L12 Au₃Cu, Pd on the Cu site, 6.25% Pd substitution / DFT (r2SCAN) / density of states within about 0.4 eV of the Fermi level: 0.257 states/eV per atom
TiCoNiAl₅ [No. 107] / rVV10 / density of states within about 0.4 eV of the Fermi level: 0.428 states/eV per atom